DFT results

cubic Mo (Fm-3m)
functional: WC
remark: doubtful: it includes the strain energy of another functional's geometry
total energy with respect to the body-centered cubic phase: 432.8 meV/atom

hcp Ta (P63/mmc)
functional: ADP (force field)
remark: doubtful: it relaxed to a cell whose proportions differ from the given one's by over 8%
total energy with respect to the body-centered cubic phase: 148.9 meV/atom

rhombohedral In (R-3m)
functional: optB88-vdW
remark: doubtful: it includes the strain energy of another functional's geometry
total energy with respect to the body-centered cubic phase: -5.27 meV/atom

hcp Cs
functional: DFT (PBE)
remark: doubtful
total energy with respect to the body-centered cubic phase: -7.44 meV/atom